| crystal | space group | system | functional | remark | result | experimental value |
|---|---|---|---|---|---|---|
| wurtzite AlAs | - | - | r2SCAN | - | G$_{VRH}$ 43.94 GPa; E$_{VRH}$ 110.6 GPa; C11 140.9 GPa; C12 51.48 GPa; C13 35.10 GPa; C33 161.9 GPa | AlAs (F-43m): shear modulus = 42.4 GPa, Young's modulus = 116 GPa |
| rock-salt PbS | - | - | PBEsol | - | K$_{0}$ 60 GPa | bulk modulus = 62 GPa (298 K, adiabatic) |
| tetragonal NaInGeO$_{4}$ | I$\bar{4}$ | - | HSE06 | - | calculated smallest direct gap 4.442 eV | - |
| orthorhombic Pt$_{2}$PdGa | Fmmm | - | BLYP | doubtful: it includes the strain energy of another functional's geometry | E$_{f}$ -0.33 eV per atom | - |
| monoclinic Ge$_{7}$C | Pm | - | LDA | - | near-Fermi-level density of states (DOS, window half-width ≈ 0.2 eV) 0.086 states/eV per atom; G$_{VRH}$ 59.77 GPa; E$_{VRH}$ 145.8 GPa; Hill-averaged Poisson ratio 0.219; Vickers hardness H$_{V}$ from an empirical formula 9.025 GPa; speed of sound (longitudinal, polycrystalline) 5.389 km/s | - |
| rhombohedral WSTe | R3m | - | MACE-MPA-0+D3(BJ) (machine-learned potential) | - | V/N 21.2 Å^3/atom | - |
| triclinic MgIn$_{2}$SeS$_{3}$ | P1 | - | r2SCAN+D4 | - | calculated bandgap energy 2.25 eV | - |
| tetragonal ordered Hf$_{0.5}$Ti$_{1.5}$Zn | P4mm | - | vdW-DF-cx | doubtful: it includes the strain energy of another functional's geometry | E$_{f}$ -0.15 eV per atom | - |
| rhombohedral RbAu$_{3}$Si | R3m | - | PBEsol | - | lowest zone-centre optic mode frequency (negative when imaginary) 37.84 cm-1 | - |
| Mg6In2N | Fm-3m | - | HSE06 | - | V/N 19.4 Å^3/atom | - |
| rhombohedral Te$_{2}$P$_{2}$S | R$\bar{3}$m | - | PET-OMat-S+D3(BJ) (machine-learned potential) | - | E$_{f}$ 0.06 eV per atom | - |
| monoclinic In$_{2}$Al$_{2}$N$_{3}$P | Cm | +1.5% uniaxial strain along [001] | PET-OMat-S+D3(BJ) (machine-learned potential) | without LO-TO splitting | highest optical phonon frequency at Γ 674 cm-1 | - |